Pd2NbZr3 (space group P4/mmm, #123) / DFT (r2SCAN) / ε″ (interband, 0.5 eV): 101 / ε″ (interband, 0.75 eV): 84 / ε″ (interband, 1 eV): 58 / ε″ (interband, 1.25 eV): 39 / ε″ (interband, 1.5 eV): 29 / ε″ (interband, 2 eV): 17
MnSr2Te2F2 (space group P-4m2, #115) / DFT (r2SCAN) / bulk modulus: 48 GPa
Ni4TiSc (space group F-43m, #216) / DFT (r2SCAN) / average volume of scandium atoms by Bader partitioning: 10.2 Å³ / average volume of titanium atoms by Bader partitioning: 11.0 Å³ / average volume of nickel atoms by Bader partitioning: 13.9 Å³
V2UO6 (space group P4_2/mnm, #136) / r2SCAN+U shifted to the HSE06 gap / calculated onset–gap separation (E_onset − E_gap): 0.07 eV / E_onset (direct absorption, α = 10/μm): 2.28 eV / optical absorption coefficient for vertical transitions at a wavelength of 589 nm: 4.5 per μm / limiting efficiency of a 0.5-micrometre-thick solar cell based on the direct absorption spectrum: 24.1 %
C13H9BrF5N (space group Pc, #7) / r2SCAN+rVV10 / n(C 2p) per atom summed over filled states: 2.6 / barycentre of the filled part of the C 2p band referenced to the valence band edge Ev: -5.06 eV / n(H 1s) per atom summed over filled states: 0.6 / barycentre of the filled part of the H 1s band referenced to the valence band edge Ev: -5.62 eV / n(N 2p) per atom summed over filled states: 3.5 / barycentre of the filled part of the N 2p band referenced to the valence band edge Ev: -7.55 eV
SnInY4N2 (space group P-6m2, #187) / DFT (r2SCAN) / real part of the dielectric constant at a wavelength of 633 nm: 0.00 / imaginary dielectric function ε2(633 nm): 11
CaBi2Se4 (space group R-3m) / r2SCAN+rVV10 / average Bader charge of Ca: 1.48 e / average Bader charge of Bi: 1.14 e / average Bader charge of Se: -0.94 e
AgPt2Y2 (space group P4/mbm, #127) / DFT (r2SCAN) / bulk modulus: 106 GPa
C2H6N4O4PRb (space group Fdd2, #43) / r2SCAN+rVV10 / n(O 2p) per atom summed over filled states: 4.9 / barycentre of the filled part of the O 2p band referenced to the valence band edge Ev: -2.32 eV / n(N 2p) per atom summed over filled states: 4.2 / barycentre of the filled part of the N 2p band referenced to the valence band edge Ev: -4.72 eV / n(H 1s) per atom summed over filled states: 0.5 / barycentre of the filled part of the H 1s band referenced to the valence band edge Ev: -7.20 eV
AuCsF3 (space group C2/m, #12) / DFT (r2SCAN) / cell volume per atom: 20.9 Å³ per atom
Sn2PdLa (space group P2_1/m, #11) / DFT (r2SCAN) / shear modulus: 28.8 GPa / elastic modulus (E): 77.1 GPa / negative ratio of transverse to axial strain: 0.34 / mass per unit volume: 7.90 g/cm³ / bulk modulus −V(∂P/∂V): 77.6 GPa / AU: 0.74
GaMnMoC (space group P-6m2, #187) / DFT (r2SCAN) / C11: 265 GPa / C12: 56.0 GPa / C13: 110 GPa / C33: 262 GPa / C44: 114 GPa